Simulation summary

TiSi2 (space group Fddd, #70), substitutional ruthenium impurity at the titanium site, element-rich limits at μi = μi(pure element) or where a vacancy formation energy reaches zero, other compounds neglected
functional: PBEsol on r²SCAN geometries
remark: not checked against measurements
dissolution energy of Ru from bulk Ru (Ti-rich): 0.40 eV
dissolution energy of Ru from bulk Ru (Si-rich): -1.61 eV

interstitial Ga atom in organosilicate glass (SiCOH) with 25% CH2 bridges, charge state +2, EF at midgap, averaged over the lowest-energy site of each cell
functional: r²SCAN+rVV10 on r²SCAN geometries
remark: not checked against measurements; the glass is a bond-switching model
heat of solution relative to bulk Ga: 5.04 eV
solution energy with a gas-phase Ga atom as reference: 2.01 eV

added Cd atom in a-SiN:H (H content 20 at.%), charge state +1, EF at midgap, averaged over the lowest-energy site of each cell
functional: r²SCAN+rVV10 on r²SCAN geometries
remark: not checked against measurements; the glass is a bond-switching model; the guest binds to a flaw of the glass in some cells
heat of solution relative to bulk Cd: 1.90 eV
solution energy with a gas-phase Cd atom as reference: 0.57 eV

Ti3SiC2 (space group P63/mmc, #194), substitutional cobalt impurity at the silicon site
functional: PBEsol on r²SCAN geometries
remark: not checked against measurements
defect formation energy of dissolved Co, chemical potentials fixed by bulk Co and bulk Si: 1.58 eV

amorphous SiBCN with 8% H (modelled as Si28B24N54C8H10), one triplet O2 molecule, at one cell's lowest site, centred 2.82 Å from the nearest atom of the undisturbed glass, closest contact O to H 2.57 Å
functional: PBE0-D3(BJ) on r²SCAN+rVV10 geometries
remark: not checked against measurements; the glass is a bond-switching model; the search can miss sites where the gas takes an electron or reacts
dissolution energy (referenced to the free gas, negative if favorable): -0.27 eV

Ir (space group Fm-3m, #225), substitutional silicon dopant
functional: optB86b-vdW on r²SCAN geometries
remark: not checked against measurements
heat of solution of Si from bulk silicon: -0.40 eV

Mo2C (space group Pbcn), Co on Mo's site, rich limits set by the pure elements or spontaneous vacancies, ignoring other compounds
functional: PBEsol on r²SCAN geometries
remark: not checked against measurements
dissolution energy of Co from bulk Co (Mo-rich): 1.14 eV
dissolution energy of Co from bulk Co (C-rich): 0.83 eV

Al3Sc (space group Pm-3m, #221), substitutional sodium impurity at the aluminum site
functional: RPBE on r²SCAN geometries
remark: not checked against measurements
defect formation energy of dissolved Na, chemical potentials fixed by bulk Na and bulk Al: 1.70 eV

CuAl2 (space group I4/mcm, #140), iodine in an interstitial position, I at its most stable position, relative to I2 gas
functional: r²SCAN+rVV10 on rescaled r²SCAN geometries
remark: not checked against measurements; the small cell strains the interstitial, raising its energy
heat of solution without zero-point correction: 4.43 eV
dissolution energy with r2SCAN zero-point correction: 4.45 eV

ZrN (space group Fm-3m, #225), silver in an interstitial position
functional: optB86b-vdW on r²SCAN geometries
remark: not checked against measurements; it pushes an atom of N off its site
heat of solution of Ag from bulk silver: 10.18 eV

interstitially incorporated K in amorphous ZrO2, charge state +1, EF at midgap, averaged over the lowest-energy site of each cell
functional: r2SCAN
remark: not checked against measurements; a learned potential made the glass
heat of solution relative to bulk K: -1.45 eV
solution energy with a gas-phase K atom as reference: -2.29 eV

glassy Si4O5N2, one N2 molecule, lowest-energy site in one cell, centered 3.06 Å from the nearest atom of the pristine glass, shortest contact N–O 2.93 Å
functional: PBE0-D3(BJ) on r²SCAN+rVV10 geometries
remark: not checked against measurements; a learned potential made the glass
dissolution energy (referenced to the free gas, negative if favorable): -0.27 eV

Ti2AlN (space group P63/mmc, #194), substitutional silicon impurity at the aluminum site
functional: optB86b-vdW on r²SCAN geometries
remark: not checked against measurements
defect formation energy of dissolved Si, chemical potentials fixed by bulk Si and bulk Al: -0.20 eV

an extra Ru atom in amorphous MgSiO3, charge +4, Fermi level at mid-gap, mean over cells' lowest sites
functional: PBEsol on r²SCAN geometries
remark: not checked against measurements; a learned potential made the glass
heat of solution relative to bulk Ru: 7.11 eV
solution energy with a gas-phase Ru atom as reference: -0.66 eV

amorphous SiC:H dielectric whose H atomic fraction is 42% (represented by Si40C44H60), one NH3 molecule, lowest-energy interstitial site of one cell, centre 2.28 Å from the nearest pristine host atom, shortest nonbonded contact H···H 1.97 Å
functional: PBE0-D3(BJ) on r²SCAN+rVV10 geometries
remark: not checked against measurements; the glass is a bond-switching model
dissolution energy (referenced to the free gas, negative if favorable): -0.27 eV

V2N (space group P-31m, #162), ruthenium in an interstitial position
functional: RPBE on r²SCAN geometries
remark: not checked against measurements
heat of solution of Ru from bulk ruthenium: 4.60 eV